Computed values

Q: What does LAK on r²SCAN geometries give for an O atom (neighbours Ga at 1.84 Å (which has 4 O), Ga at 1.93 Å (5 O), Ga at 1.96 Å (3 O); 3.06 Å from the defect) at an O vacancy with one H 3.7 Å away (charge 0; as H on metal; the missing O was bonded to 3 Ga; the metals nearest to the vacant site are Ga at 1.8 Å, Ga at 1.9 Å, In at 2.7 Å, Ga at 2.9 Å and Ga at 3.8 Å) in amorphous In-Ga oxide (In:Ga = 1:2) (remark: not checked against measurements; a learned potential made the glass; this form is never the stable one in HSE06)?
A: The A_iso(¹⁷O) is -67.0 MHz, the principal ¹⁷O hyperfine coupling constant of smallest magnitude is -58.1 MHz, the ¹⁷O HFC tensor principal value of intermediate magnitude is -58.2 MHz and the oxygen-17 principal hyperfine parameter A of largest magnitude is -84.8 MHz.

Task: estimate the DFT (r2SCAN) result for an O atom (neighbours In at 2.12 Å (which has 5 O), In at 2.13 Å (3 O), Zn at 2.19 Å (5 O), In at 2.23 Å (6 O); 2.92 Å from the defect) at an O vacancy with one H 2.7 Å away (charge 0; as H on metal; the missing O was bonded to 3 In; the metals nearest to the vacant site are In at 1.7 Å, Zn at 2.4 Å, In at 2.5 Å, Zn at 2.5 Å and Zn at 3.2 Å) in a-In-Zn-O (cation ratio In:Zn = 2:1) (remark: not checked against measurements; a learned potential made the glass; the structure isn't a minimum in HSE06; it may ionize in a larger cell; this form is never the stable one in HSE06).
Answer: A_iso(¹⁷O) -23.6 MHz, principal ¹⁷O hyperfine coupling constant of smallest magnitude -16.2 MHz, ¹⁷O HFC tensor principal value of intermediate magnitude -16.4 MHz and oxygen-17 principal hyperfine parameter A of largest magnitude -38.1 MHz

Q: What does HSE06 on r²SCAN geometries give for an O atom (neighbours Ga at 1.82 Å (which has 3 O), Ga at 1.87 Å (4 O), Zn at 2.04 Å (4 O); 1.71 Å from the defect) at an O vacancy holding one H (charge 0; as H on metal; the missing O was bonded to 2 Ga and 1 Zn; nearest metals Ga at 1.7 Å, Zn at 2.0 Å, Ga at 2.3 Å, Zn at 3.2 Å and Ga at 3.3 Å) in amorphous In-Ga-Zn-O (In:Ga:Zn = 1:3:6) (remark: not checked against measurements; a learned potential made the glass; this form is never the stable one in HSE06)?
A: The A_iso(¹⁷O) is -27.3 MHz, the principal ¹⁷O hyperfine coupling constant of smallest magnitude is -15.0 MHz, the ¹⁷O HFC tensor principal value of intermediate magnitude is -15.6 MHz and the oxygen-17 principal hyperfine parameter A of largest magnitude is -51.3 MHz.

Task: estimate the DFT (r2SCAN) result for an O atom (neighbours In at 2.06 Å (which has 5 O), In at 2.07 Å (5 O), In at 2.14 Å (5 O); 1.8 Å from the defect) at an O vacancy with one H 3.2 Å away (charge 0; as H on metal; the missing O was bonded to 4 In; the metals nearest to the vacant site are In at 1.9 Å, In at 2.0 Å, In at 2.4 Å, In at 3.8 Å and In at 3.8 Å) in a-In-Ga-O (cation ratio In:Ga = 3:1) (remark: not checked against measurements; a learned potential made the glass; it may ionize in a larger cell; this form is never the stable one in HSE06).
Answer: A_iso(¹⁷O) -46.8 MHz, principal ¹⁷O hyperfine coupling constant of smallest magnitude -40.5 MHz, ¹⁷O HFC tensor principal value of intermediate magnitude -41.2 MHz and oxygen-17 principal hyperfine parameter A of largest magnitude -58.6 MHz

Q: What does HSE06 on r²SCAN geometries give for an O atom (neighbours Ga at 1.86 Å (which has 4 O), Ga at 1.95 Å (5 O), Ga at 2.15 Å (5 O); 2.62 Å from the defect) at an O vacancy with one H 3.0 Å away (charge 0; as H on metal; the missing O was bonded to 3 Ga; the metals nearest to the vacant site are Ga at 1.2 Å, Ga at 1.8 Å, Ga at 2.5 Å, Ga at 3.1 Å and Ga at 3.2 Å) in amorphous Ga₂O₃ (remark: not checked against measurements; a learned potential made the glass; this form is never the stable one in HSE06)?
A: The A_iso(¹⁷O) is -46.7 MHz, the principal ¹⁷O hyperfine coupling constant of smallest magnitude is -31.9 MHz, the ¹⁷O HFC tensor principal value of intermediate magnitude is -32.3 MHz and the oxygen-17 principal hyperfine parameter A of largest magnitude is -75.8 MHz.

Q: What does DFT (r2SCAN) give for an O atom (neighbours Ga at 1.83 Å (which has 4 O), In at 2.06 Å (6 O), In at 2.13 Å (4 O); 3.26 Å from the defect) at an O vacancy with one H 2.7 Å away (charge 0; as H on metal; the missing O was bonded to 1 In, 1 Ga and 2 Zn; the metals nearest to the vacant site are Ga at 1.7 Å, In at 2.0 Å, Zn at 2.8 Å, Zn at 3.0 Å and Zn at 3.0 Å) in amorphous In-Ga-Zn-O (In:Ga:Zn = 3:1:2) (remark: not checked against measurements; a learned potential made the glass; it may ionize in a larger cell; this form is never the stable one in HSE06)?
A: The A_iso(¹⁷O) is -40.3 MHz, the principal ¹⁷O hyperfine coupling constant of smallest magnitude is -32.1 MHz, the ¹⁷O HFC tensor principal value of intermediate magnitude is -32.3 MHz and the oxygen-17 principal hyperfine parameter A of largest magnitude is -56.4 MHz.

Q: What does DFT (r2SCAN) give for an O atom (neighbours Ga at 1.86 Å (which has 5 O), Ga at 1.86 Å (3 O), Zn at 1.99 Å (5 O); 3.25 Å from the defect) at an O vacancy (charge +1; the missing O was bonded to 3 Ga; nearest metals Ga at 1.9 Å, Ga at 2.1 Å, Ga at 2.9 Å, Ga at 3.0 Å and Zn at 3.5 Å) in amorphous Ga-Zn oxide (Ga:Zn = 5:1) (remark: not checked against measurements; a learned potential made the glass; this form is never the stable one in HSE06)?
A: The A_iso(¹⁷O) is -35.5 MHz, the principal ¹⁷O hyperfine coupling constant of smallest magnitude is -27.1 MHz, the ¹⁷O HFC tensor principal value of intermediate magnitude is -27.4 MHz and the oxygen-17 principal hyperfine parameter A of largest magnitude is -52.1 MHz.

Task: estimate the LAK on r²SCAN geometries result for an O atom (neighbours Ga at 1.84 Å (which has 3 O), Ga at 1.84 Å (4 O), Zn at 2.04 Å (5 O); 2.45 Å from the defect) at an O vacancy with one H 2.3 Å away (charge 0; as H on metal; the missing O was bonded to 1 Ga and 2 Zn; the metals nearest to the vacant site are Ga at 1.6 Å, Zn at 2.0 Å, Zn at 2.7 Å, Ga at 3.0 Å and Ga at 3.7 Å) in low-density amorphous structure of InGaZnO₄ at 5.53 grams per cubic centimetre (remark: not checked against measurements; a learned potential made the glass; the structure isn't a minimum in HSE06; it may ionize in a larger cell; this form is never the stable one in HSE06).
Answer: A_iso(¹⁷O) -41.1 MHz, principal ¹⁷O hyperfine coupling constant of smallest magnitude -32.0 MHz, ¹⁷O HFC tensor principal value of intermediate magnitude -32.2 MHz and oxygen-17 principal hyperfine parameter A of largest magnitude -59.2 MHz

Task: estimate the HSE06 on r²SCAN geometries result for an O atom (neighbours Ga at 1.86 Å (which has 3 O), Ga at 1.87 Å (4 O), In at 2.18 Å (5 O); 2.92 Å from the defect) at an O vacancy with one H 2.3 Å away (charge 0; as H on metal; the missing O was bonded to 2 Ga and 1 Zn; the metals nearest to the vacant site are Ga at 1.6 Å, Zn at 2.6 Å, Ga at 2.9 Å, Zn at 3.4 Å and Ga at 3.4 Å) in amorphous In-Ga-Zn-O (In:Ga:Zn = 2:3:1) (remark: not checked against measurements; a learned potential made the glass; this form is never the stable one in HSE06).
Answer: A_iso(¹⁷O) -85.0 MHz, principal ¹⁷O hyperfine coupling constant of smallest magnitude -74.0 MHz, ¹⁷O HFC tensor principal value of intermediate magnitude -75.0 MHz and oxygen-17 principal hyperfine parameter A of largest magnitude -107 MHz